Calculated properties

| Crystal | Space group | Functional | Result |
|---|---|---|---|
| TiZrCo2O6 | #146 | SevenNet-l3i5 (machine-learned potential) | VRH shear modulus G 44.62 GPa; E_Hill 122.0 GPa; elastic modulus C11 249.3 GPa; elastic modulus C12 147.6 GPa; elastic modulus C13 104.9 GPa; elastic modulus C33 195.9 GPa |
| TaTi2Hf2N5 | #44 | MACE-MPA-0 (machine-learned potential) | VRH shear modulus G 111.5 GPa; E_Hill 293.7 GPa; Hill-averaged Poisson ratio 0.316; polycrystalline P-wave velocity 6.180 km s⁻¹; speed of sound (shear waves, polycrystal) 3.203 km s⁻¹; Debye temperature ΘD from the average sound velocity 483.7 K |
| HgCd5Te6 | #156 | Stillinger-Weber (force field) | VRH shear modulus G 18.92 GPa; E_Hill 49.44 GPa; elastic modulus C11 70.01 GPa; elastic modulus C12 30.13 GPa; elastic modulus C13 27.61 GPa; elastic modulus C33 72.44 GPa |
| Y2ScInN4 | Cmme | PET-OMat-S+D3(BJ) (machine-learned potential) | VRH shear modulus G 110.0 GPa; E_Hill 270.4 GPa; max. Γ phonon freq. (computed cell) 609.9 cm⁻¹; total energy with respect to the I-4m2-ordered phase -1.669 meV per atom; Hill-averaged Poisson ratio 0.229; polycrystalline P-wave velocity 7.123 km s⁻¹ |
| InScLaN3 | #44 | DFT (PBEsol) | VRH shear modulus G 36.42 GPa; E_Hill 97.85 GPa; Hill-averaged Poisson ratio 0.344; polycrystalline P-wave velocity 4.844 km s⁻¹; speed of sound (shear waves, polycrystal) 2.365 km s⁻¹ |
| YInN2 | P3m1 | DFT (PBE) | VRH shear modulus G 38.10 GPa; E_Hill 102.4 GPa; elastic modulus C11 179.4 GPa; elastic modulus C12 94.17 GPa; elastic modulus C13 87.34 GPa |
| NiCo2Ge6 | #164 | SevenNet-0 (machine-learned potential) | VRH shear modulus G 16.85 GPa; E_Hill 48.13 GPa; elastic modulus C11 136.6 GPa; elastic modulus C12 101.4 GPa; elastic modulus C13 97.78 GPa; elastic modulus C33 140.2 GPa |
| Al4CuAg | #97 | MACE-MPA-0 (machine-learned potential) | VRH shear modulus G 25.50 GPa; E_Hill 70.08 GPa; elastic modulus C11 132.3 GPa; elastic modulus C12 87.70 GPa; elastic modulus C13 57.53 GPa; elastic modulus C33 162.9 GPa |
| SnGeSe2 | #26 | DFT-LDA | VRH shear modulus G 23.61 GPa; E_Hill 59.08 GPa; Hill-averaged Poisson ratio 0.251 |
| NiCo2PdSi8 | #12 | GFN1-xTB (tight binding) | VRH shear modulus G 25.74 GPa; E_Hill 72.36 GPa; Hill-averaged Poisson ratio 0.406; polycrystalline P-wave velocity 5.825 km s⁻¹; speed of sound (shear waves, polycrystal) 2.320 km s⁻¹; Debye temperature ΘD from the average sound velocity 319.5 K |
| Mg5Sn2O7 | C2/m | SevenNet-0 (machine-learned potential) | VRH shear modulus G 38.95 GPa; E_Hill 97.15 GPa; Hill-averaged Poisson ratio 0.247; polycrystalline P-wave velocity 5.184 km s⁻¹; speed of sound (shear waves, polycrystal) 3.004 km s⁻¹; Debye temperature ΘD from the average sound velocity 422.7 K |
| ZrCe2S6 | #164 | DFT (PBEsol) | VRH shear modulus G 24.71 GPa; E_Hill 67.93 GPa; elastic modulus C11 136.4 GPa; elastic modulus C12 69.81 GPa; elastic modulus C13 80.16 GPa; elastic modulus C33 93.56 GPa |